DFT results

r2SCAN+rVV10 gives a trigonal discandium carbide (0001)/orthorhombic LaAsTe(001) stack a shortest nearest-neighbour distance across the interface of 2.65 Å and a dipole potential step across the interface of 0.74 eV.

r2SCAN+rVV10 predicts that a tetragonal iron palladium (001)/CsCl-type thallium chloride (100) stack has a shortest nearest-neighbour distance across the interface of 2.93 Å and a dipole potential step across the interface of 0.90 eV.